We ran r²SCAN+rVV10 on host Si-O bond close to the interface of an amorphous HfO2 film on amorphous SiO2 (1.3 Å into the amorphous SiO2 from interface 1, total charge 0, reaction: among the atoms of Si-O + NH3, a step that breaks Hf-O, Hf-O, Si-O, Si-N and N-H and forms Si-N and O-H) (remark: one path at one site in one model; a more direct path may be much lower; may include a change elsewhere in the stack; not checked against measurements) and found that its transition-state energy, ETS, with the bare neutral site and NH3 in the gas phase as the energy zero is 1.40 eV.